crystal & system & method & remark & result \\
\hline
H-terminated Si(001)-(2×1) under +3.0% biaxial strain & reaction PH3(g) + H* → PH2* + H2(g) (exchange with a surface group; the two bonds swap partners) at a surface Si atom, surface supercell of 2.51 nm² & transition-state theory on r2SCAN+rVV10 & not checked against measurements & base-10 logarithm of the per-site rate (s⁻¹, per free site) of barrier crossing from the gas at 1 Torr and 400 °C -11.3; base-10 logarithm of the per-site rate (s⁻¹, per free site) of barrier crossing from the gas at 1 Torr and 600 °C -7.9; base-10 logarithm of the per-site rate (s⁻¹, per free site) of barrier crossing from the gas at 1 Torr and 800 °C -5.8; base-10 logarithm of the per-site rate (s⁻¹, per free site) of barrier crossing from the gas at 1 Torr and 1000 °C -4.3; log10 k (s⁻¹) for barrier crossing from the adsorbed state, 400 °C -3.4 \\
low-cristobalite SiO$_{2}$(101) with 4.9 single silanol groups per square nanometre & reaction O-SiH2I* + O3 → O-SiHI(OOOH)* (oxidant's insertion; following O-H* + SiH2I2 → O-SiH2I* + HI; the grafted Si is bonded to one O of the surface), surface supercell of 1.63 nm² & transition-state theory on rev-vdW-DF2//r2SCAN+rVV10 & not checked against measurements; its electronic state is in doubt; one determinant describes ozone poorly & base-10 logarithm of the per-site rate (s⁻¹, per free site) of barrier crossing from the gas at 1 Torr and 100 °C 3.1; base-10 logarithm of the per-site rate (s⁻¹, per free site) of barrier crossing from the gas at 1 Torr and 200 °C 2.9; base-10 logarithm of the per-site rate (s⁻¹, per free site) of barrier crossing from the gas at 1 Torr and 300 °C 2.8; base-10 logarithm of the per-site rate (s⁻¹, per free site) of barrier crossing from the gas at 1 Torr and 400 °C 2.8; log10 k (s⁻¹) for barrier crossing from the adsorbed state, 100 °C 9.2; log10 k (s⁻¹) for barrier crossing from the adsorbed state, 200 °C 10.0 \\
otherwise H-covered Si(110) & reaction Ge2H6(g) → GeH3* + GeH3* (dissociative adsorption) at two bonded surface atoms (bare Ge and bare Ge), 1.25 nm² cell & transition-state theory on r2SCAN+rVV10 & this method missed its lab check on barriers & base-10 logarithm of the per-site rate (s⁻¹, per free site) of barrier crossing from the gas at 1 Torr and 400 °C -0.8; base-10 logarithm of the per-site rate (s⁻¹, per free site) of barrier crossing from the gas at 1 Torr and 600 °C -0.2; base-10 logarithm of the per-site rate (s⁻¹, per free site) of barrier crossing from the gas at 1 Torr and 800 °C 0.2; base-10 logarithm of the per-site rate (s⁻¹, per free site) of barrier crossing from the gas at 1 Torr and 1000 °C 0.6; log10 k (s⁻¹) for barrier crossing from the adsorbed state, 400 °C 7.1; log10 k (s⁻¹) for barrier crossing from the adsorbed state, 600 °C 8.3 \\
Ge(111), with one H on each top Ge atom & etch step (*Ge)SiH2F + H2O(g) → *GeH + SiH2F(OH)(g) (H2O breaking the last Si-Ge back bond), 1.25 nm² cell & transition-state theory on r2SCAN+rVV10 & this method missed its lab check on barriers & log10 reaction rate (s⁻¹ per free site, from gas, 1 Torr, 25 °C) -11.5; log10 reaction rate (s⁻¹ per free site, from gas, 1 Torr, 250 °C) -6.0; log10 reaction rate (s⁻¹ per free site, from gas, 1 Torr, 600 °C) -3.0; log₁₀ of the surface reaction rate constant k (s⁻¹) from the adsorbed state at 25 °C -5.0; log₁₀ of the surface reaction rate constant k (s⁻¹) from the adsorbed state at 250 °C 2.3 \\